Calculated properties

## 4H-silicon carbide in P6_3mc, no. 186, (O_i–O_i) defect complex, 4H polytype, charge +1, spin 1/2, about Cs symmetry, nucleus: C with 4 Si at 1.86 to 1.93 Å, 2.93 Å from the atom with the most spin
HSE results
remark: this charge is never the stable one
isotropic ¹³C hyperfine coupling constant: 13.2 MHz
b(¹³C) (where A∥ = a + 2b): 2.48 MHz
integrated spin magnetization in the atom's Voronoi volume: 0.023 electrons
net s-electron spin within the atom's projector augmented-wave sphere: 0.002 electrons
p-projected spin magnetization within the atom's PAW sphere: 0.010 electrons

## C in Fd-3m, Cl on C's site, charge -2, spin 1/2, about Cs symmetry, nucleus: C with 4 C at 1.53 to 1.55 Å, 2.34 Å from the atom with the most spin, mean of 2 alike
DD-PBE0 on HSE06 geometries results
isotropic ¹³C hyperfine coupling constant: 36.6 MHz
b(¹³C) (where A∥ = a + 2b): 2.47 MHz
integrated spin magnetization in the atom's Voronoi volume: 0.028 electrons

## GaAs (gallium arsenide), C_i, charge 0, spin 1, about Cs symmetry, nucleus: C with 1 As at 1.84 Å and 2 Ga at 1.97 Å, part of the defect and with the most spin
PBEsol on HSE06 geometries results
isotropic ¹³C hyperfine coupling constant: 31.8 MHz
b(¹³C) (where A∥ = a + 2b): 24.3 MHz
integrated spin magnetization in the atom's Voronoi volume: 0.689 electrons

## alpha-quartz silica in P3_221, no. 154, (C_Si–v_O) defect complex, charge -1, spin 1/2, about C1 symmetry, nucleus: C with 2 O at 1.35 to 1.38 Å and 1 Si at 1.87 Å, part of the defect and with the most spin
PBEsol on HSE06 geometries results
isotropic ¹³C hyperfine coupling constant: 56.8 MHz
b(¹³C) (where A∥ = a + 2b): 67.7 MHz
integrated spin magnetization in the atom's Voronoi volume: 0.634 electrons

## beta-silicon nitride in P6_3/m, no. 176, C_Si, charge +1, spin 1/2, about Cs symmetry, nucleus: C with 3 N at 1.37 to 1.40 Å, part of the defect, 2.51 Å from the atom with the most spin
r2SCAN on HSE06 geometries results
remark: in a test radical the isotropic part was over 25% off the all-electron value
isotropic ¹³C hyperfine coupling constant: 0.31 MHz
b(¹³C) (where A∥ = a + 2b): 0.78 MHz

## α-alumina in R-3c, no. 167, (C_Al–N_O) defect complex, charge -1, spin 1/2, about C1 symmetry, nucleus: C with 1 N at 1.38 Å and 2 O at 1.44 Å, part of the defect and with the most spin
PBEsol on HSE06 geometries results
remark: this charge is never the stable one
isotropic ¹³C hyperfine coupling constant: 253 MHz
b(¹³C) (where A∥ = a + 2b): 68.8 MHz
integrated spin magnetization in the atom's Voronoi volume: 0.589 electrons

## MgO (magnesium oxide), C_O, charge 0, spin 1, about D3d symmetry, nucleus: C with 6 Mg at 2.18 Å, part of the defect and with the most spin
PBEsol on HSE06 geometries results
isotropic ¹³C hyperfine coupling constant: 21.5 MHz
b(¹³C) (where A∥ = a + 2b): -31.2 MHz
integrated spin magnetization in the atom's Voronoi volume: 1.363 electrons

## HfO2 (hafnium oxide) in Pca2_1, no. 29, C_O, charge +1, spin 1/2, on the O site with 4 Hf at a mean 2.18 Å, about C1 symmetry, nucleus: C with 1 O at 1.44 Å and 4 Hf at 2.22 to 2.51 Å, part of the defect and with the most spin
PBEsol on HSE06 geometries results
remark: the electron may be partly the host's own
isotropic ¹³C hyperfine coupling constant: 44.0 MHz
b(¹³C) (where A∥ = a + 2b): 56.5 MHz
integrated spin magnetization in the atom's Voronoi volume: 0.586 electrons

## Si2N2O in Cmc21, C on N's site next to C on N's site, charge +1, spin 1/2, about C1 symmetry, nucleus: C with 3 Si at 1.84 to 1.86 Å, part of the defect, 2.68 Å from the atom with the most spin
PBEsol on HSE06 geometries results
remark: this charge is never the stable one
isotropic ¹³C hyperfine coupling constant: 9.00 MHz
b(¹³C) (where A∥ = a + 2b): 11.0 MHz
integrated spin magnetization in the atom's Voronoi volume: 0.125 electrons

## Si (silicon), (Ge_Si–C_i) defect complex, charge -1, spin 1/2, about Cs symmetry, nucleus: C with 3 Si at 1.76 to 1.80 Å, part of the defect, 1.76 Å from the atom with the most spin
PBEsol on HSE06 geometries results
remark: rough, as it's sensitive to the k-mesh
isotropic ¹³C hyperfine coupling constant: 3.01 MHz
b(¹³C) (where A∥ = a + 2b): 1.12 MHz